r2SCAN + SOC + Boltzmann transport with a constant mean free path run on LaRuGe3 in I4mm, geometry optimized at the r²SCAN level (remark: the same calculation in r2SCAN missed its lab check) finished: weak-field ordinary Hall coefficient at 295 K with the magnetic field along the a axis = 0.124 ×10⁻¹⁰ m³/C, low-field ordinary Hall coeff. (295 K, B ∥ c, n-type negative) = 1.79 ×10⁻¹⁰ m³/C, ordinary ⟨R_H⟩ (295 K, B → 0, orientation average) = 0.680 ×10⁻¹⁰ m³/C
HSE06 + Boltzmann transport with a constant mean free path run on L12 Pt3Ag in Pm-3m, geometry optimized at the r²SCAN level (remark: the same calculation in r2SCAN missed its lab check) finished: low-field ordinary Hall constant at 295 K (positive if hole-like) = -1.13 ×10⁻¹⁰ m³/C
r2SCAN + SOC + Boltzmann transport with a constant relaxation time run on LuNiGa4 in Cmcm, r2SCAN structure, axes a < c < b (remark: the same calculation in r2SCAN missed its lab check on Hall coefficients for a constant mean free path; so anisotropic that a polycrystal's value can lie far from the mean) finished: weak-field ordinary Hall coefficient at 295 K with the magnetic field along the a axis = 1.32 ×10⁻¹⁰ m³/C, low-field ordinary Hall constant at 295 K for a field applied along the b direction (positive if hole-like) = 1.96 ×10⁻¹⁰ m³/C, low-field ordinary Hall coeff. (295 K, B ∥ c, n-type negative) = 0.864 ×10⁻¹⁰ m³/C, ordinary ⟨R_H⟩ (295 K, B → 0, orientation average) = 1.38 ×10⁻¹⁰ m³/C
HSE06 + Boltzmann transport with a constant mean free path run on Sc3P in Pnma, r2SCAN cell and atomic positions, with b > a > c (remark: the same calculation in r2SCAN missed its lab check; the mean Hall coefficient's sign depends on the scattering that is assumed) finished: weak-field ordinary Hall coefficient at 295 K with the magnetic field along the a axis = 5.87 ×10⁻¹⁰ m³/C, low-field ordinary Hall constant at 295 K for a field applied along the b direction (positive if hole-like) = -20.1 ×10⁻¹⁰ m³/C, low-field ordinary Hall coeff. (295 K, B ∥ c, n-type negative) = 20.8 ×10⁻¹⁰ m³/C, ordinary ⟨R_H⟩ (295 K, B → 0, orientation average) = 2.20 ×10⁻¹⁰ m³/C
PBEsol + Boltzmann transport with a constant mean free path run on BaRu3Sn6 in Cmcm, r2SCAN cell and atomic positions, with b > a > c (remark: the same calculation in r2SCAN missed its lab check; so anisotropic that a polycrystal's value can lie far from the mean) finished: weak-field ordinary Hall coefficient at 295 K with the magnetic field along the a axis = -2.96 ×10⁻¹⁰ m³/C, low-field ordinary Hall constant at 295 K for a field applied along the b direction (positive if hole-like) = 6.97 ×10⁻¹⁰ m³/C, low-field ordinary Hall coeff. (295 K, B ∥ c, n-type negative) = 20.2 ×10⁻¹⁰ m³/C, ordinary ⟨R_H⟩ (295 K, B → 0, orientation average) = 8.06 ×10⁻¹⁰ m³/C
LAK + Boltzmann transport with a constant mean free path run on YNi4B in P6/mmm, geometry optimized at the r²SCAN level (remark: the same calculation in r2SCAN missed its lab check; a component's sign depends on the scattering that is assumed; so anisotropic that a polycrystal's value can lie far from the mean) finished: weak-field ordinary Hall coefficient at 295 K with the magnetic field along the a axis = 0.781 ×10⁻¹⁰ m³/C, low-field ordinary Hall coeff. (295 K, B ∥ c, n-type negative) = -0.873 ×10⁻¹⁰ m³/C, ordinary ⟨R_H⟩ (295 K, B → 0, orientation average) = 0.230 ×10⁻¹⁰ m³/C
HSE06 + Boltzmann transport with a constant relaxation time run on Hf9Ni11 in I4/m, geometry optimized at the r²SCAN level (remark: the same calculation in r2SCAN missed its lab check on Hall coefficients for a constant mean free path) finished: weak-field ordinary Hall coefficient at 295 K with the magnetic field along the a axis = 3.14 ×10⁻¹⁰ m³/C, low-field ordinary Hall coeff. (295 K, B ∥ c, n-type negative) = 11.9 ×10⁻¹⁰ m³/C, ordinary ⟨R_H⟩ (295 K, B → 0, orientation average) = 6.06 ×10⁻¹⁰ m³/C
LAK + Boltzmann transport with a constant relaxation time run on ZrTi2Ni9 in R-3m, geometry optimized at the r²SCAN level (remark: the same calculation in r2SCAN missed its lab check on Hall coefficients for a constant mean free path; the mean Hall coefficient's sign depends on the scattering that is assumed; so anisotropic that a polycrystal's value can lie far from the mean) finished: weak-field ordinary Hall coefficient at 295 K with the magnetic field along the a axis = 4.61 ×10⁻¹⁰ m³/C, low-field ordinary Hall coeff. (295 K, B ∥ c, n-type negative) = 64.3 ×10⁻¹⁰ m³/C, ordinary ⟨R_H⟩ (295 K, B → 0, orientation average) = 24.5 ×10⁻¹⁰ m³/C
r2SCAN + Boltzmann transport with a constant relaxation time run on Laves phase RbBi2, geometry optimized at the r²SCAN level (remark: this method missed its lab check on Hall coefficients for a constant mean free path; without dispersion, so weakly bound layers or chains may lie too far apart) finished: low-field ordinary Hall constant at 295 K (positive if hole-like) = -0.784 ×10⁻¹⁰ m³/C
PBEsol + Boltzmann transport with a constant relaxation time run on ZrTi2Ga4 in I4/mmm, geometry optimized at the r²SCAN level (remark: the same calculation in r2SCAN missed its lab check on Hall coefficients for a constant mean free path; so anisotropic that a polycrystal's value can lie far from the mean) finished: weak-field ordinary Hall coefficient at 295 K with the magnetic field along the a axis = 2.80 ×10⁻¹⁰ m³/C, low-field ordinary Hall coeff. (295 K, B ∥ c, n-type negative) = 3.60 ×10⁻¹⁰ m³/C, ordinary ⟨R_H⟩ (295 K, B → 0, orientation average) = 3.06 ×10⁻¹⁰ m³/C
r2SCAN + Boltzmann transport with a constant mean free path run on Nb3Au2 in I4/mmm, geometry optimized at the r²SCAN level (remark: this method missed its lab check) finished: weak-field ordinary Hall coefficient at 295 K with the magnetic field along the a axis = 1.33 ×10⁻¹⁰ m³/C, low-field ordinary Hall coeff. (295 K, B ∥ c, n-type negative) = 1.47 ×10⁻¹⁰ m³/C, ordinary ⟨R_H⟩ (295 K, B → 0, orientation average) = 1.38 ×10⁻¹⁰ m³/C
LAK + Boltzmann transport with a constant mean free path run on CaIn in I4/mmm, geometry optimized at the r²SCAN level (remark: the same calculation in r2SCAN missed its lab check; a component's sign depends on the scattering that is assumed; so anisotropic that a polycrystal's value can lie far from the mean) finished: weak-field ordinary Hall coefficient at 295 K with the magnetic field along the a axis = 2.07 ×10⁻¹⁰ m³/C, low-field ordinary Hall coeff. (295 K, B ∥ c, n-type negative) = 5.17 ×10⁻¹⁰ m³/C, ordinary ⟨R_H⟩ (295 K, B → 0, orientation average) = 3.10 ×10⁻¹⁰ m³/C
RPBE + Boltzmann transport with electron-phonon scattering run on α-TiAu (remark: the same calculation in r2SCAN missed its lab check on Hall coefficients for a constant mean free path; so anisotropic that a polycrystal's value can lie far from the mean) finished: weak-field ordinary Hall coefficient at 295 K with the magnetic field along the a axis = 0.885 ×10⁻¹⁰ m³/C, low-field ordinary Hall coeff. (295 K, B ∥ c, n-type negative) = 1.12 ×10⁻¹⁰ m³/C, ordinary ⟨R_H⟩ (295 K, B → 0, orientation average) = 0.962 ×10⁻¹⁰ m³/C, μ_Hall (295 K, e-ph scattering only, from direction-averaged quantities) = 5.6 cm² V⁻¹ s⁻¹
PBEsol + Boltzmann transport with a constant relaxation time run on body-centered tetragonal indium, geometry optimized at the r²SCAN level (remark: the same calculation in r2SCAN missed its lab check on Hall coefficients for a constant mean free path; the mean Hall coefficient's sign depends on the scattering that is assumed) finished: weak-field ordinary Hall coefficient at 295 K with the magnetic field along the a axis = -0.414 ×10⁻¹⁰ m³/C, low-field ordinary Hall coeff. (295 K, B ∥ c, n-type negative) = 0.258 ×10⁻¹⁰ m³/C, ordinary ⟨R_H⟩ (295 K, B → 0, orientation average) = -0.190 ×10⁻¹⁰ m³/C
HSE06 + Boltzmann transport with a constant relaxation time run on YTe3 (yttrium tritelluride) in Cmcm, structure optimized with r2SCAN, axes chosen so that b > c > a (remark: the same calculation in r2SCAN missed its lab check on Hall coefficients for a constant mean free path; without dispersion, so weakly bound layers or chains may lie too far apart; so anisotropic that a polycrystal's value can lie far from the mean; numerically unsure, as it hardly conducts in one direction) finished: weak-field ordinary Hall coefficient at 295 K with the magnetic field along the a axis = -6.84 ×10⁻¹⁰ m³/C, low-field ordinary Hall constant at 295 K for a field applied along the b direction (positive if hole-like) = 0.574 ×10⁻¹⁰ m³/C, low-field ordinary Hall coeff. (295 K, B ∥ c, n-type negative) = -8.56 ×10⁻¹⁰ m³/C, ordinary ⟨R_H⟩ (295 K, B → 0, orientation average) = -4.94 ×10⁻¹⁰ m³/C
HSE06 + Boltzmann transport with a constant mean free path run on Sr2Pd in Pnma, r2SCAN-relaxed structure, b < a < c (remark: the same calculation in r2SCAN missed its lab check) finished: weak-field ordinary Hall coefficient at 295 K with the magnetic field along the a axis = -5.24 ×10⁻¹⁰ m³/C, low-field ordinary Hall constant at 295 K for a field applied along the b direction (positive if hole-like) = -8.20 ×10⁻¹⁰ m³/C, low-field ordinary Hall coeff. (295 K, B ∥ c, n-type negative) = -21.1 ×10⁻¹⁰ m³/C, ordinary ⟨R_H⟩ (295 K, B → 0, orientation average) = -11.5 ×10⁻¹⁰ m³/C
r2SCAN + Boltzmann transport with a constant relaxation time run on Li2AgPb in F-43m, geometry optimized at the r²SCAN level (remark: this method missed its lab check on Hall coefficients for a constant mean free path) finished: low-field ordinary Hall constant at 295 K (positive if hole-like) = 2.44 ×10⁻¹⁰ m³/C
r2SCAN + SOC + Boltzmann transport with a constant mean free path run on o-zirconium ruthenium phosphide, r2SCAN-relaxed structure, b < a < c (remark: the same calculation in r2SCAN missed its lab check) finished: weak-field ordinary Hall coefficient at 295 K with the magnetic field along the a axis = -1.07 ×10⁻¹⁰ m³/C, low-field ordinary Hall constant at 295 K for a field applied along the b direction (positive if hole-like) = 0.499 ×10⁻¹⁰ m³/C, low-field ordinary Hall coeff. (295 K, B ∥ c, n-type negative) = -0.169 ×10⁻¹⁰ m³/C, ordinary ⟨R_H⟩ (295 K, B → 0, orientation average) = -0.249 ×10⁻¹⁰ m³/C
HSE06 + Boltzmann transport with a constant mean free path run on delta′-dititanium nitride in I4_1/amd, geometry optimized at the r²SCAN level (remark: the same calculation in r2SCAN missed its lab check; the mean Hall coefficient's sign depends on the scattering that is assumed) finished: weak-field ordinary Hall coefficient at 295 K with the magnetic field along the a axis = -0.275 ×10⁻¹⁰ m³/C, low-field ordinary Hall coeff. (295 K, B ∥ c, n-type negative) = -0.791 ×10⁻¹⁰ m³/C, ordinary ⟨R_H⟩ (295 K, B → 0, orientation average) = -0.447 ×10⁻¹⁰ m³/C
LAK + Boltzmann transport with a constant mean free path run on LaIrSi3 in I4mm, geometry optimized at the r²SCAN level (remark: the same calculation in r2SCAN missed its lab check) finished: weak-field ordinary Hall coefficient at 295 K with the magnetic field along the a axis = 1.27 ×10⁻¹⁰ m³/C, low-field ordinary Hall coeff. (295 K, B ∥ c, n-type negative) = 2.44 ×10⁻¹⁰ m³/C, ordinary ⟨R_H⟩ (295 K, B → 0, orientation average) = 1.66 ×10⁻¹⁰ m³/C
HSE06 + Boltzmann transport with a constant mean free path run on Li2ZnGe in P6_3/mmc, geometry optimized at the r²SCAN level (remark: the same calculation in r2SCAN missed its lab check; so anisotropic that a polycrystal's value can lie far from the mean) finished: weak-field ordinary Hall coefficient at 295 K with the magnetic field along the a axis = -27.4 ×10⁻¹⁰ m³/C, low-field ordinary Hall coeff. (295 K, B ∥ c, n-type negative) = 35.7 ×10⁻¹⁰ m³/C, ordinary ⟨R_H⟩ (295 K, B → 0, orientation average) = -6.33 ×10⁻¹⁰ m³/C
LAK + Boltzmann transport with a constant relaxation time run on W5Si3 (pentatungsten trisilicide) in I4/mcm, geometry optimized at the r²SCAN level (remark: the same calculation in r2SCAN missed its lab check on Hall coefficients for a constant mean free path; a component's sign depends on the scattering that is assumed) finished: weak-field ordinary Hall coefficient at 295 K with the magnetic field along the a axis = -2.62 ×10⁻¹⁰ m³/C, low-field ordinary Hall coeff. (295 K, B ∥ c, n-type negative) = 1.38 ×10⁻¹⁰ m³/C, ordinary ⟨R_H⟩ (295 K, B → 0, orientation average) = -1.28 ×10⁻¹⁰ m³/C
PBEsol + Boltzmann transport with a constant relaxation time run on Pd3Pb2As in Cmc2_1, r2SCAN-optimized geometry, lattice parameters a > b > c (remark: the same calculation in r2SCAN missed its lab check on Hall coefficients for a constant mean free path) finished: weak-field ordinary Hall coefficient at 295 K with the magnetic field along the a axis = -3.71 ×10⁻¹⁰ m³/C, low-field ordinary Hall constant at 295 K for a field applied along the b direction (positive if hole-like) = -1.38 ×10⁻¹⁰ m³/C, low-field ordinary Hall coeff. (295 K, B ∥ c, n-type negative) = -4.55 ×10⁻¹⁰ m³/C, ordinary ⟨R_H⟩ (295 K, B → 0, orientation average) = -3.21 ×10⁻¹⁰ m³/C
r2SCAN + SOC + Boltzmann transport with a constant mean free path run on SrAg2 in Imma, r2SCAN-optimized geometry with lattice parameters a < b < c (remark: the same calculation in r2SCAN missed its lab check) finished: weak-field ordinary Hall coefficient at 295 K with the magnetic field along the a axis = -4.78 ×10⁻¹⁰ m³/C, low-field ordinary Hall constant at 295 K for a field applied along the b direction (positive if hole-like) = -3.21 ×10⁻¹⁰ m³/C, low-field ordinary Hall coeff. (295 K, B ∥ c, n-type negative) = -2.37 ×10⁻¹⁰ m³/C, ordinary ⟨R_H⟩ (295 K, B → 0, orientation average) = -3.45 ×10⁻¹⁰ m³/C
r2SCAN + SOC + Boltzmann transport with a constant relaxation time run on SrCu4As2 in R-3m, geometry optimized at the r²SCAN level (remark: the same calculation in r2SCAN missed its lab check on Hall coefficients for a constant mean free path) finished: weak-field ordinary Hall coefficient at 295 K with the magnetic field along the a axis = -9.16 ×10⁻¹⁰ m³/C, low-field ordinary Hall coeff. (295 K, B ∥ c, n-type negative) = 12.6 ×10⁻¹⁰ m³/C, ordinary ⟨R_H⟩ (295 K, B → 0, orientation average) = -1.90 ×10⁻¹⁰ m³/C
HSE06 + Boltzmann transport with a constant mean free path run on Pd5TlSe in P4/mmm, r2SCAN structure (remark: the same calculation in r2SCAN missed its lab check) finished: weak-field ordinary Hall coefficient at 295 K with the magnetic field along the a axis = -7.14 ×10⁻¹⁰ m³/C, low-field ordinary Hall coeff. (295 K, B ∥ c, n-type negative) = -0.637 ×10⁻¹⁰ m³/C, ordinary ⟨R_H⟩ (295 K, B → 0, orientation average) = -4.97 ×10⁻¹⁰ m³/C
r2SCAN + SOC + Boltzmann transport with a constant relaxation time run on Zr3Rh5 in Cmcm, relaxed using the r2SCAN functional, b the shortest axis and a the longest (remark: the same calculation in r2SCAN missed its lab check on Hall coefficients for a constant mean free path; a component's sign depends on the scattering that is assumed) finished: weak-field ordinary Hall coefficient at 295 K with the magnetic field along the a axis = 4.82 ×10⁻¹⁰ m³/C, low-field ordinary Hall constant at 295 K for a field applied along the b direction (positive if hole-like) = 2.03 ×10⁻¹⁰ m³/C, low-field ordinary Hall coeff. (295 K, B ∥ c, n-type negative) = 3.14 ×10⁻¹⁰ m³/C, ordinary ⟨R_H⟩ (295 K, B → 0, orientation average) = 3.33 ×10⁻¹⁰ m³/C
r2SCAN + Boltzmann transport with a constant relaxation time run on BaAl2Si2 in I4/mmm, geometry optimized at the r²SCAN level (remark: this method missed its lab check on Hall coefficients for a constant mean free path; a component's sign depends on the scattering that is assumed) finished: weak-field ordinary Hall coefficient at 295 K with the magnetic field along the a axis = 5.41 ×10⁻¹⁰ m³/C, low-field ordinary Hall coeff. (295 K, B ∥ c, n-type negative) = -4.23 ×10⁻¹⁰ m³/C, ordinary ⟨R_H⟩ (295 K, B → 0, orientation average) = 2.20 ×10⁻¹⁰ m³/C
PBEsol + Boltzmann transport with a constant relaxation time run on YPdZn in Pnma, r2SCAN-relaxed structure, b < a < c (remark: the same calculation in r2SCAN missed its lab check on Hall coefficients for a constant mean free path; so anisotropic that a polycrystal's value can lie far from the mean) finished: weak-field ordinary Hall coefficient at 295 K with the magnetic field along the a axis = 2.06 ×10⁻¹⁰ m³/C, low-field ordinary Hall constant at 295 K for a field applied along the b direction (positive if hole-like) = 4.35 ×10⁻¹⁰ m³/C, low-field ordinary Hall coeff. (295 K, B ∥ c, n-type negative) = 1.64 ×10⁻¹⁰ m³/C, ordinary ⟨R_H⟩ (295 K, B → 0, orientation average) = 2.68 ×10⁻¹⁰ m³/C
PBEsol + Boltzmann transport with electron-phonon scattering run on LiPdH in P4/mmm (remark: the same calculation in r2SCAN missed its lab check on Hall coefficients for a constant mean free path) finished: weak-field ordinary Hall coefficient at 295 K with the magnetic field along the a axis = -3.14 ×10⁻¹⁰ m³/C, low-field ordinary Hall coeff. (295 K, B ∥ c, n-type negative) = 1.38 ×10⁻¹⁰ m³/C, ordinary ⟨R_H⟩ (295 K, B → 0, orientation average) = -1.63 ×10⁻¹⁰ m³/C, μ_Hall (295 K, e-ph scattering only, from direction-averaged quantities) = 24 cm² V⁻¹ s⁻¹
r2SCAN + SOC + Boltzmann transport with a constant mean free path run on LaPtSi2 in Cmcm, r2SCAN structure, axes c < a < b (remark: the same calculation in r2SCAN missed its lab check; so anisotropic that a polycrystal's value can lie far from the mean) finished: weak-field ordinary Hall coefficient at 295 K with the magnetic field along the a axis = 3.12 ×10⁻¹⁰ m³/C, low-field ordinary Hall constant at 295 K for a field applied along the b direction (positive if hole-like) = 1.38 ×10⁻¹⁰ m³/C, low-field ordinary Hall coeff. (295 K, B ∥ c, n-type negative) = 3.60 ×10⁻¹⁰ m³/C, ordinary ⟨R_H⟩ (295 K, B → 0, orientation average) = 2.70 ×10⁻¹⁰ m³/C
r2SCAN + SOC + Boltzmann transport with a constant relaxation time run on Ba5Al5Sn in P-6m2, geometry optimized at the r²SCAN level (remark: the same calculation in r2SCAN missed its lab check on Hall coefficients for a constant mean free path) finished: weak-field ordinary Hall coefficient at 295 K with the magnetic field along the a axis = 8.61 ×10⁻¹⁰ m³/C, low-field ordinary Hall coeff. (295 K, B ∥ c, n-type negative) = -15.0 ×10⁻¹⁰ m³/C, ordinary ⟨R_H⟩ (295 K, B → 0, orientation average) = 0.740 ×10⁻¹⁰ m³/C